Simulation summary

Compound	System	Method	Bader charge on a single In atom at 2.5 Å from the defect centre [e]	Average net Bader charge of 2 indium atoms at a distance of 2.6 Å from the defect centre [e]	Bader charge on a single O atom at 2.7 Å from the defect centre [e]	Bader charge on a single In atom at 2.7 Å from the defect centre [e]	Bader charge on a single O atom at 3.0 Å from the defect centre [e]	Bader charge on a single O atom at 3.1 Å from the defect centre [e]
bixbyite indium oxide	substitutional tellurium impurity at the oxygen site, defect charge of 0	r2SCAN	1.69	1.77	-1.28	1.72	-1.29	-1.28